DFT results

Crystal, Theory, Distance to the closest Fe atom at the energetically most favorable site [Å], "Adatom height at the lowest-energy site, relative to the outermost atom of the clean surface [Å]", Bader charge in the ground-state adsorption site [e], Unsigned Hirshfeld spin moment of the adatom in its ground-state adsorption site [μB]
one adsorbed Sb atom on an Fe(100) substrate, RPBE, 2.67, 1.60, -0.41, 0.01